First-principles data

Task: estimate the r2SCAN+rVV10 result for cubic LaRhTe (space group F-43m).
Answer: highest phonon frequency 174 cm-1, highest longitudinal phonon frequency at gamma 167 cm-1, mean phonon frequency 106 cm-1, Debye temperature of the mean phonon frequency 203 K, widest phonon gap 0 cm-1 and zero point energy 19.7 meV/atom

Task: estimate the DFT-r2SCAN result for orthorhombic Ba₄InSbO₈ (space group Cmmm).
Answer: highest phonon frequency 710 cm-1, mean phonon frequency 263 cm-1, Debye temperature of the mean phonon frequency 505 K, widest phonon gap 22 cm-1, zero point energy 49.0 meV/atom and isochoric specific heat at 298 K 0.324 J/(g K)

Task: estimate the r2SCAN+rVV10 result for rhombohedral TlBiSe₂ (space group R-3m).
Answer: highest phonon frequency 168 cm-1, highest longitudinal phonon frequency at gamma 161 cm-1, mean phonon frequency 85 cm-1, Debye temperature of the mean phonon frequency 163 K, widest phonon gap 0 cm-1 and zero point energy 15.8 meV/atom

Q: What does DFT-r2SCAN give for CaAlH5 (space group P21/c)?
A: The highest phonon frequency is 1804 cm-1, the mean phonon frequency is 822 cm-1, the Debye temperature of the mean phonon frequency is 1577 K, the widest phonon gap is 74 cm-1, the zero point energy is 152.9 meV/atom and the isochoric specific heat at 298 K is 1.03 J/(g K).

Q: What does r2SCAN+rVV10 give for Rb2Se2 (space group P-62m)?
A: The highest phonon frequency is 272 cm-1, the mean phonon frequency is 91 cm-1, the Debye temperature of the mean phonon frequency is 174 K, the widest phonon gap is 120 cm-1, the zero point energy is 16.9 meV/atom and the isochoric specific heat at 298 K is 0.297 J/(g K).

Task: estimate the DFT-r2SCAN result for orthorhombic Ba₂ScGaO₅ (space group Imma).
Answer: highest phonon frequency 817 cm-1, highest longitudinal phonon frequency at gamma 817 cm-1, mean phonon frequency 288 cm-1, Debye temperature of the mean phonon frequency 553 K, widest phonon gap 15 cm-1 and zero point energy 53.6 meV/atom

Task: estimate the r2SCAN+U result for CaVO3 (space group P-1) (remark: has imaginary modes; may be too low, without LO-TO splitting).
Answer: highest phonon frequency 795 cm-1

Task: estimate the r2SCAN+rVV10 result for monoclinic As₂Se₂S (space group C2/m).
Answer: highest phonon frequency 345 cm-1, highest longitudinal phonon frequency at gamma 345 cm-1, mean phonon frequency 149 cm-1, Debye temperature of the mean phonon frequency 285 K, widest phonon gap 27 cm-1 and zero point energy 27.7 meV/atom